First-principles data

With PBEsol, we obtain for tetragonal Ag2 Cd1 S4 Ti1 (I-4, no. 82) (remark: without LO-TO splitting) a maximum zone-center phonon frequency (no LO-TO splitting) of 400 cm-1.